First-principles data

With Meep, on r²SCAN, we obtain for Co2Nd5O12 (C2/m) an extinction ratio of the wire-grid polariser at a wavelength of 365 nm of 8.8 dB and a wire-grid transmission for the passed polarisation at 365 nm of 72 %.